{"formula": "C2Mo3N4Ti3", "sg": "P3m1", "case": "substitutional O impurity at the N site (O_N) (site 1 of 4), 8.33% O", "xc": "r2SCAN", "D(E) averaged from about 0.4 eV below to about 0.4 eV above E_F [states/eV per atom]": 0.425}
{"formula": "rocksalt BaSe", "case": "(110)-oriented surface, 9.4 Å film", "xc": "r2SCAN", "ionisation energy [eV]": 4.13, "experiment": "BaSe (cubic, Fm-3m): ionisation energy = 4.7 eV (298 K, photoelectric threshold)"}